{"formula": "HgFeF6", "sg": "P-1", "xc": "r2SCAN+U shifted to the HSE06 gap", "refractive index at 589 nm (at 53° from a)": 1.76, "refractive index at 589 nm (at 28° from c)": 2.08, "refractive index at 589 nm (at 44° from a)": 2.37}
{"formula": "α-Zn₂P₂O₇", "sg": "C2/c", "xc": "r2SCAN shifted to the HSE06 gap", "refractive index at 589 nm (at 31° from c)": 1.67, "refractive index at 589 nm (at 21° from a)": 1.70, "refractive index at 589 nm (along b)": 1.70}
{"formula": "PtSe", "sg": "P4₂/m", "xc": "r2SCAN shifted to the HSE06 gap", "refractive index at 589 nm (across c)": 4.79, "refractive index at 589 nm (along c)": 5.26}
{"formula": "BiSiTe3", "sg": "R-3", "xc": "r2SCAN+rVV10 shifted to the HSE06 gap", "refractive index at 589 nm (across c)": 5.58, "refractive index at 589 nm (along c)": 4.68}
{"formula": "Tl₃TaSe₃S", "sg": "R3m", "xc": "r2SCAN shifted to the HSE06 gap+SOC", "refractive index at 589 nm (across c)": 3.13, "refractive index at 589 nm (along c)": 3.16}
{"formula": "ordered Mg₀.₅Hg₀.₅Se", "sg": "Pmn2₁", "xc": "r2SCAN+rVV10 shifted to the HSE06 gap", "refractive index at 589 nm (along a)": 2.88, "refractive index at 589 nm (along b)": 2.79, "refractive index at 589 nm (along c)": 2.81}
{"formula": "Rb₂CaV₂O₇", "sg": "P2₁/c", "xc": "r2SCAN shifted to the HSE06 gap", "refractive index at 589 nm (nearly perpendicular to the ab plane)": 1.79, "refractive index at 589 nm (at 7° from a)": 1.86, "refractive index at 589 nm (along b)": 1.87}
{"formula": "KTl₂NdI₆", "sg": "R3", "xc": "r2SCAN+rVV10 shifted to the HSE06 gap", "refractive index at 589 nm (across c)": 2.16, "refractive index at 589 nm (along c)": 2.11}
{"formula": "Cu₄GeP₈", "sg": "I4₁/a", "xc": "r2SCAN shifted to the HSE06 gap", "refractive index at 589 nm (across c)": 4.48, "refractive index at 589 nm (along c)": 4.62}
{"formula": "CsScV2O7", "sg": "C2", "xc": "r2SCAN shifted to the HSE06 gap", "refractive index at 589 nm (at 14° from c)": 1.76, "refractive index at 589 nm (along b)": 1.86, "refractive index at 589 nm (at 11° from a)": 1.92}
{"formula": "Tl₂Te₃", "sg": "C2/c", "xc": "r2SCAN+rVV10 shifted to the HSE06 gap", "refractive index at 589 nm (along b)": 4.86, "refractive index at 589 nm (at 29° from a)": 6.02, "refractive index at 589 nm (at 45° from c)": 6.32}
{"formula": "Ti₂TeS₆", "sg": "C2/m", "xc": "r2SCAN+rVV10 shifted to the HSE06 gap", "refractive index at 589 nm (at 46° from a)": 2.15, "refractive index at 589 nm (along b)": 2.73, "refractive index at 589 nm (at 32° from c)": 3.28}
{"formula": "CaTiN₂", "sg": "R3̄m", "xc": "r2SCAN shifted to the HSE06 gap", "refractive index at 589 nm (across c)": 4.16, "refractive index at 589 nm (along c)": 3.98}
{"formula": "Cs2KAuO2", "sg": "P42/mnm", "xc": "r2SCAN+rVV10 shifted to the HSE06 gap", "refractive index at 589 nm (across c)": 2.01, "refractive index at 589 nm (along c)": 1.97}
{"formula": "BaAl(BO₃)F₂", "sg": "P6₃/m", "xc": "r2SCAN shifted to the HSE06 gap", "refractive index at 589 nm (across c)": 1.64, "refractive index at 589 nm (along c)": 1.61}
{"formula": "K₂Er₄Cu₄S₉", "sg": "C2/m", "xc": "r2SCAN shifted to the HSE06 gap", "refractive index at 589 nm (at 16° from a)": 2.58, "refractive index at 589 nm (along b)": 2.62, "refractive index at 589 nm (at 36° from c)": 2.73}
{"formula": "Rb₂AcNpSe₄", "sg": "P2/m", "xc": "r2SCAN+rVV10 shifted to the HSE06 gap", "refractive index at 589 nm (perpendicular to the ab plane)": 2.18, "refractive index at 589 nm (along a)": 2.47, "refractive index at 589 nm (along b)": 2.68}
{"formula": "BaScTe₃", "sg": "C2/m", "xc": "r2SCAN+rVV10 shifted to the HSE06 gap", "refractive index at 589 nm (at 36° from c)": 3.19, "refractive index at 589 nm (along b)": 3.57, "refractive index at 589 nm (at 52° from a)": 4.42}
{"formula": "C₁₄H₂₆Cl₈Cu₂N₄O₂", "sg": "P1̄", "xc": "r2SCAN+rVV10 shifted to the HSE06 gap", "refractive index at 589 nm (at 52° from b)": 1.63, "refractive index at 589 nm (at 40° from c)": 1.77, "refractive index at 589 nm (at 38° from b)": 1.78}
{"formula": "Ag2HgIBr3", "sg": "Cm", "xc": "r2SCAN+rVV10 shifted to the HSE06 gap", "refractive index at 589 nm (along b)": 2.36, "refractive index at 589 nm (at 44° from c)": 2.40, "refractive index at 589 nm (at 22° from a)": 2.78}
{"formula": "BiScF₆", "sg": "R3̄", "xc": "r2SCAN shifted to the HSE06 gap", "refractive index at 589 nm (across c)": 1.56, "refractive index at 589 nm (along c)": 1.57}
{"formula": "Fr₂Se₂", "sg": "Immm", "xc": "r2SCAN+rVV10 shifted to the HSE06 gap", "refractive index at 589 nm (along a)": 1.88, "refractive index at 589 nm (along b)": 2.11, "refractive index at 589 nm (along c)": 1.90}
{"formula": "Ca₂Zn₂P₃", "sg": "C2/m", "xc": "r2SCAN shifted to the HSE06 gap", "refractive index at 589 nm (along b)": 3.34, "refractive index at 589 nm (at 3° from a)": 3.50, "refractive index at 589 nm (nearly perpendicular to the ab plane)": 3.96}
{"formula": "MgSnP₂O₇", "sg": "P1̄", "xc": "r2SCAN shifted to the HSE06 gap", "refractive index at 589 nm (at 38° from c)": 1.81, "refractive index at 589 nm (at 37° from a)": 1.83, "refractive index at 589 nm (at 37° from b)": 1.91}